Calculated properties

At the r²SCAN+rVV10 level, TaMoSi2 (Pmm2) shows a volume of 15.2 A^3/atom. According to HISS, Al3In2P4Sb (P1, triclinic) has a volume of 23.7 A^3/atom.